Calculated properties

At the PBEsol level, cubic boron phosphide (biaxially strained by -3% in the (001) plane) shows a strain-induced change in total energy of 27.04 meV per atom and a direction-averaged in-plane stress σip (positive for tension) of -12.97 GPa.

At the PET-OMAD-S (machine-learned potential) level, AuCuSn2 in C2/m (-1% [001] uniaxial strain) shows a strain-induced change in total energy of 0.665 meV per atom and a uniaxial stress (tension positive) of -1.123 GPa.

According to PET-MAD-S 1.6+D3(BJ) (machine-learned potential), In2AlGaSSe3 in P3m1 (+0.8% [1-100] uniaxial strain) has a strain-induced change in total energy of 0.382 meV per atom and a uniaxial stress (tension positive) of 0.584 GPa.

At the PBEsol level, a 2D form of GeBiSbTe4 (+3% uniaxial strain along the shortest lattice vector) shows a strain-induced change in total energy of 4.898 meV per atom and a uniaxial stress (tension positive) of 2.333 N/m.

According to PET-OMAD-S+D3(BJ) (machine-learned potential), MgCd4O5 in Cm (+1% [010] uniaxial strain) has a strain-induced change in total energy of 0.245 meV per atom and a uniaxial stress (tension positive) of 0.505 GPa.

At the PBEsol level, Cd3Hg3SeTe5 in Cm (-1% [100] uniaxial strain) shows a strain-induced change in total energy of 0.400 meV per atom and a uniaxial stress (tension positive) of -0.359 GPa.

At the GFN1-xTB (tight binding) level, In2Ga3AlN6 in Cm (+1.5% equibiaxial strain in (100), other strain components zero) shows a strain-induced change in total energy of 4.024 meV per atom and a direction-averaged in-plane stress σip (positive for tension) of 2.935 GPa.

At the Buckingham (force field) level, rutile TiO2 in P42/mnm (+1.5% biaxial strain in the (001) plane) shows a strain-induced change in total energy of 6.224 meV per atom and a direction-averaged in-plane stress σip (positive for tension) of 6.430 GPa.

At the CHGNet 0.3.0 (machine-learned potential) level, TaNb3C4 in P-6m2 (biaxially strained by +2.4% in the (0001) plane) shows a strain-induced change in total energy of 18.98 meV per atom and a direction-averaged in-plane stress σip (positive for tension) of 9.921 GPa.

According to LDA, R-niobium pentoxide in C2/m (+2% equibiaxial strain in (001), other strain components zero) has a strain-induced change in total energy of 16.71 meV per atom and a direction-averaged in-plane stress σip (positive for tension) of 9.454 GPa.

At the LDA level, Zn5Se2Te3 in I-4m2 (+3% [001] uniaxial strain) shows a strain-induced change in total energy of 3.030 meV per atom and a uniaxial stress (tension positive) of 1.317 GPa.

At the PBEsol level, YSc3AlN5 in Imm2 (+2.4% biaxial strain in the (010) plane) shows a strain-induced change in total energy of 16.53 meV per atom and a direction-averaged in-plane stress σip (positive for tension) of 9.371 GPa.

According to PET-MAD-S 1.6 (machine-learned potential), AgCdInSb2 in Cmc21 (-1% biaxial strain in the (001) plane) has a strain-induced change in total energy of 1.395 meV per atom and a direction-averaged in-plane stress σip (positive for tension) of -0.848 GPa.

According to PBE, rutile hafnium oxide in P4_2/mnm (+3% equibiaxial strain in (001), other strain components zero) has a strain-induced change in total energy of 28.62 meV per atom and a direction-averaged in-plane stress σip (positive for tension) of 11.22 GPa.

At the MEAM (force field) level, MnFe3 in P2/m (+1.12% shear strain between [001] and [010]) shows a strain-induced change in total energy of 0.463 meV per atom and a tangential stress of 1.117 GPa.

At the CHGNet 0.3.0 (machine-learned potential) level, barium iron niobate in P4/mmm (+3% [100] uniaxial strain) (remark: not the ground state) shows a strain-induced change in total energy of 6.920 meV per atom and a uniaxial stress (tension positive) of 5.210 GPa.